Calculated properties

α-cristobalite SiO₂(101) with a single-silanol density of 4.9 nm⁻², reaction O-Zr(MeCp)2(OMe)* + NH3 → O-Zr(MeCp)2(NH2)* + MeOH (co-reactant's ligand exchange; following O-H* + Zr(MeCp)2Me(OMe) → O-Zr(MeCp)2(OMe)* + CH4; the grafted Zr is bonded to one O of the surface), 1.63 nm² cell by r²SCAN+rVV10 → position of the slab's highest filled level on the vacuum scale prior to the reaction step -5.47 eV, pre-reaction slab LUMO (vs. vacuum) -1.69 eV, energy of the slab's highest occupied state with respect to vacuum after reaction and desorption of any gaseous byproduct -5.58 eV, slab LUMO energy relative to vacuum after the reaction step (any gaseous product removed) -1.38 eV
hydrogen-terminated germanium (110) with one Ge-H bond per top-layer atom, etch step (*Ge)(*GeH)GeF2 + F2(g) → (*GeH)GeF3 + *GeF (F2 breaking the Ge-Ge back bond; once the site has reacted with 1 HF), 1.36 nm² cell by r²SCAN+rVV10 (remark: its k-points omit Γ, so the gap may be too wide) → vacuum-referenced highest occupied eigenvalue of the slab prior to the step -5.24 eV, E_LUMO (slab, before reaction, vs. vacuum) -3.19 eV, E_HOMO − E_vac of the slab (after the step, any gaseous product desorbed) -5.92 eV, lowest unoccupied energy level of the slab relative to vacuum after the reaction step and removal of any gaseous product -3.83 eV
β-Si₃N₄(0001) with 6.0 × 10¹⁴ NH₂/cm² and 6.0 × 10¹⁴ NH/cm², etch step (*N)SiF3 + HF(g) + MeOH(g) → *NH + CH3OH(g) + SiF4(g) (HF breaking the last Si-N back bond, with MeOH as the proton's relay; once the site has reacted with 2 HF; the site also has a dative bond), 1.50 nm² cell by r²SCAN+rVV10 (remark: the reference surface relaxed to a lower form) → vacuum-referenced highest occupied eigenvalue of the slab prior to the step -4.97 eV, E_LUMO (slab, before reaction, vs. vacuum) -0.90 eV, E_HOMO − E_vac of the slab (after the step, any gaseous product desorbed) -4.28 eV, lowest unoccupied energy level of the slab relative to vacuum after the reaction step and removal of any gaseous product -0.55 eV
clean monoclinic HfO₂(1̄11), reaction AlMe2Cl → AlMeCl* + Me* (dissociative adsorption), 1.31 nm² cell by r²SCAN+rVV10 → position of the slab's highest filled level on the vacuum scale prior to the reaction step -6.86 eV, pre-reaction slab LUMO (vs. vacuum) -2.34 eV
AlN(101̄0) surface passivated with one fluorine atom on every top-layer aluminum and one hydrogen atom on every top-layer nitrogen, etch step *Al + *NH + HF(g) + HF(g) → *Al-F + *NH-H + HF(g) (HF splitting its H-F bond over Al and NH, with a second HF as the proton's relay), 0.93 nm² cell by r²SCAN+rVV10 → vacuum-referenced highest occupied eigenvalue of the slab prior to the step -8.55 eV, E_LUMO (slab, before reaction, vs. vacuum) -3.28 eV
hydroxylated α-Al₂O₃(0001), with 15.3 bridging OH per nm², reaction O-H* + SiHMe(OEt)2 → O-SiHMe(OEt)* + EtOH (first ligand exchange), 1.37 nm² cell by r²SCAN+rVV10 → energy of the slab's highest occupied state with respect to vacuum after reaction and desorption of any gaseous byproduct -5.61 eV, slab LUMO energy relative to vacuum after the reaction step (any gaseous product removed) -0.55 eV, Δμz per cell (z outward, surface after the step minus surface before, any gaseous product removed) -0.03 e Å
amorphous InGaZnO₄ surface with 6.9 OH groups per square nanometer, reaction O-H* + HfCp(NMe2)3 → O-Hf(C5H5)(NMe2)2* + HNMe2 (first ligand exchange), 1.16 nm² cell by r²SCAN+rVV10 (remark: one patch of a glass that a learned potential made) → position of the slab's highest filled level on the vacuum scale prior to the reaction step -5.87 eV, pre-reaction slab LUMO (vs. vacuum) -4.00 eV, change in outward dipole moment per cell from the initial surface to the transition state 0.01 e Å, Hirshfeld partial charge of the reacting Hf at the TS 0.89 e
H/Si₀.₅Ge₀.₅(100)-(2×1) at a coverage of one H on each dimer atom, etch step (*Ge)(*Si)Ge(OH)2 + H2O(g) → (*Ge)Ge(OH)3 + *SiH (H2O breaking the Ge-Si back bond; once the site has reacted with 1 H2O), at the Ge that starts bonded to O at 1.79, O at 1.80, Si at 2.40 and Ge at 2.44 Å, whose 2.40 Å bond breaks, 1.22 nm² cell by r²SCAN+rVV10 (remark: its k-points omit Γ, so the gap may be too wide; one random arrangement of the alloy) → vacuum-referenced highest occupied eigenvalue of the slab prior to the step -5.06 eV, E_LUMO (slab, before reaction, vs. vacuum) -3.37 eV
clean GaP(110), reaction AsH2C(CH3)3(g) → AsHC(CH3)3* + H* (dissociative adsorption; AsHC(CH3)3 goes to the Ga atom and H to the P atom) at two bonded surface atoms (bare Ga and bare P), 1.25 nm² cell by r²SCAN+rVV10 (remark: its k-points omit Γ, so the gap may be too wide) → position of the slab's highest filled level on the vacuum scale prior to the reaction step -5.79 eV, pre-reaction slab LUMO (vs. vacuum) -3.92 eV
otherwise H-passivated Si(001)-(2 × 1) surface, reaction SnH3* + H* → SnH2* + H2(g) (elimination from an adsorbed fragment; the group's H leaves with the other site's H) at the two atoms of one dimer (Si-SnH3 and Si-H), 2.36 nm² cell by r²SCAN+rVV10 (remark: its k-points omit Γ, so the gap may be too wide) → position of the slab's highest filled level on the vacuum scale prior to the reaction step -5.41 eV, pre-reaction slab LUMO (vs. vacuum) -3.43 eV
bare (110) face of InP, reaction AsH3(g) → AsH2* + H* (dissociative adsorption; AsH2 goes to the In atom and H to the P atom) at two top atoms that face each other across a trough (bare In and bare P), 1.47 nm² cell by r²SCAN+rVV10 (remark: its k-points omit Γ, so the gap may be too wide) → position of the slab's highest filled level on the vacuum scale prior to the reaction step -5.61 eV, pre-reaction slab LUMO (vs. vacuum) -3.66 eV